hybrid DFT (HSE06) run on NiNb in P21/m, on the lattice of NiHf finished: calculated electronic band gap = 0.00 eV
rVV10 run on Sn1 Te2 Zn1 in P3m1 finished: V/N = 34.5 Å³ per atom
DFT (PBEsol) run on Hf2Ir in I4/mcm finished: E_f = -0.67 eV atom⁻¹
sX-LDA run on As4 Se3 in R-3m, at 1.5 GPa finished: calculated electronic band gap = 0.00 eV
mBEEF run on Ni1 Pd1 Zr4 in I422 finished: E_f = -0.45 eV atom⁻¹
vdW-DF-cx run on Au1 Ta1 in Pmmn finished: E_f = -0.12 eV atom⁻¹
DFT (r2SCAN) run on Te1 Zn1 in F-43m, -0.8% uniaxial strain along [111] finished: lowest ω_opt(Γ) (< 0 if imaginary) = 176.9 1/cm, mean electronic dielectric constant ε∞ = 7.846, static refractive index n(0) averaged over directions = 2.801; vs experiment: unstrained Te1 Zn1 (F-43m): electronic permittivity 7.28 (300 K); unstrained Te1 Zn1 (cubic, F-43m): refractive index 2.99 (at 633 nm)
HISS run on O2 Si1 in P21, at 4 GPa finished: calculated electronic band gap = 8.80 eV; vs experiment: O2 Si1 (phase not stated) at ambient pressure: band gap 8.8 eV (approximate value)
hybrid DFT (HSE06) run on Nd1 O1 Sb1 Ta1 in P4/nmm finished: V/N = 20.8 Å³ per atom
hybrid DFT (HSE06) run on chalcopyrite ZnSnN2 in I-42d finished: V/N = 13.5 Å³ per atom
hybrid DFT (HSE06) run on Al1 La1 Lu1 O6 Y1 in R3 (remark: doubtful: it includes the strain energy of another functional's geometry) finished: excess enthalpy over a mechanical mixture of R-3 Y2LuAlO6 and R-3 La2LuAlO6 = 4.361 meV per atom
DFT (r2SCAN) run on Co1 V3 in Pm-3n finished: ρ(300 K) = 22.4 uOhm cm
DFT (PBEsol) run on Br3 In1 Li2 in P-4m2, at 4 GPa finished: lowest ω_opt(Γ) (< 0 if imaginary) = 26.06 1/cm, mean electronic dielectric constant ε∞ = 4.543, static refractive index n(0) averaged over directions = 2.131, linear birefringence (e-ray index minus o-ray index) = -0.167
DFT (r2SCAN) run on La1 Pb3 Rh1 in I4mm (remark: without LO-TO splitting) finished: maximum zone-center phonon frequency (no LO-TO splitting) = 194 1/cm
DFT (r2SCAN) run on As2 B4 In1 P1 Sb2 in P1 finished: mean electronic dielectric constant ε∞ = 12.66, static refractive index n(0) averaged over directions = 3.558
DFT (PBEsol) run on V1 Zn3 in Fm-3m finished: magnetization M = 0.54 μ_B/atom
DFT (r2SCAN) run on Cr3 Hf2 Mn1 in R-3m, +3.6% uniaxial strain along [11-20], other dimensions held finished: average DOS within approximately ±0.2 eV of the Fermi level = 0.595 states/eV per atom, ΔE vs. the undeformed cell = 17.30 meV per atom, tension-positive uniaxial stress = 10.37 GPa
hybrid DFT (HSE06) run on Cd2 Sb4 Si1 Sn1 in I-42m finished: E_f = -0.01 eV atom⁻¹
r2SCAN+rVV10 run on galena (PbS), +3% uniaxial strain along [110], other dimensions held finished: avg. NN distance rNN = 2.971 Å, shortest bond length from S to its first coordination sphere = 2.971 Å, first-shell S bond distance (max.) = 3.015 Å
HSEsol run on TaNbCu3Al3 in P4mm finished: lowest ω_opt(Γ) (< 0 if imaginary) = 114.7 1/cm
hybrid DFT (HSE06) run on Al1 Ca1 Sr1 in P4/nmm, on the lattice of SrCaZn finished: lowest ω_opt(Γ) (< 0 if imaginary) = 73.88 1/cm
vdW-DF-cx run on Al2 C2 La1 in P-3m1 finished: V/N = 13.9 Å³ per atom
rMS-RPBEl run on Ru1 Ta1 W2 in F-43m finished: E_f = -0.05 eV atom⁻¹
r2SCAN+rVV10 run on RbVOBr3Cl in P1 (remark: doubtful: two programs disagree under rVV10) finished: cell length a = 4.364 Å, cell length c = 7.440 Å